DFT results

UPt2In (I4/mmm, No. 139), (001) in-plane biaxial strain of +2% / HSE06 / mean density of states in a window of roughly ±0.4 eV centred on EF: 0.522 states/eV per atom / largest local magnetic moment (spin contribution): 1.935 μB
Sn5S7 (P-3m1, No. 164), (0001) in-plane biaxial strain of +1.6% / vdW-DF3-opt2 / mean density of states in a window of roughly ±0.4 eV centred on EF: 0.396 states/eV per atom
NbCo2Ag (Pm-3m, No. 221) / rMS-RPBEl / mean density of states in a window of roughly ±0.4 eV centred on EF: 0.757 states/eV per atom / configurational energy (Fm-3m ordering taken as zero): -0.065 meV atom⁻¹
ScTiPbN (P63mc, No. 186) / PBEsol / mean density of states in a window of roughly ±0.4 eV centred on EF: 0.548 states/eV per atom
Zr3Ti2Si3 (Cmcm, No. 63) / PBEsol / mean density of states in a window of roughly ±0.4 eV centred on EF: 0.863 states/eV per atom
Sc3As4 (I-43d, No. 220), keeping the U3As4 lattice / BLYP / mean density of states in a window of roughly ±0.4 eV centred on EF: 0.714 states/eV per atom
Co7Ni5 (Pmm2, No. 25) / PBEsol / mean density of states in a window of roughly ±0.4 eV centred on EF: 1.137 states/eV per atom / spin polarization around the Fermi energy: -62.60 % / largest local magnetic moment (spin contribution): 1.700 μB
CrFe2S4 (P-1, No. 2) / HSE06 / mean density of states in a window of roughly ±0.4 eV centred on EF: 0.166 states/eV per atom / spin polarization around the Fermi energy: 58.90 % / largest local magnetic moment (spin contribution): 2.685 μB
Nb3SnS6 (P6322, No. 182) / r2SCAN / mean density of states in a window of roughly ±0.4 eV centred on EF: 0.327 states/eV per atom
Ti6C5S (C2/m, No. 12), at 6 GPa / r2SCAN / mean density of states in a window of roughly ±0.4 eV centred on EF: 0.280 states/eV per atom
Ti3Ru3IrPt2Sn3 (Imm2, No. 44), [100] axis strained uniaxially by +2.25% / r2SCAN (remark: doubtful: the average over energy may be far from the value at the Fermi level itself, and can even change the other way) / mean density of states in a window of roughly ±0.4 eV centred on EF: 0.330 states/eV per atom
NbCo2 (P63/mmc, No. 194), -1.5% uniaxial deformation along [0001], cell otherwise fixed / HISS / mean density of states in a window of roughly ±0.4 eV centred on EF: 0.373 states/eV per atom / spin polarization around the Fermi energy: 8.75 % / largest local magnetic moment (spin contribution): 2.093 μB
CaRuCuSi2 (C2, No. 5) / r2SCAN+SOC / mean density of states in a window of roughly ±0.4 eV centred on EF: 0.438 states/eV per atom
La8Pt2Se2TeS3 (C2/m, No. 12), (100) in-plane biaxial strain of -2.25% / MVS / mean density of states in a window of roughly ±0.4 eV centred on EF: 0.570 states/eV per atom
Sr4In2C (I41/amd, No. 141) / MS-PBEl / mean density of states in a window of roughly ±0.4 eV centred on EF: 0.895 states/eV per atom
Ru6CuRhAl16 (C2/m, No. 12) / PBEsol / mean density of states in a window of roughly ±0.4 eV centred on EF: 0.265 states/eV per atom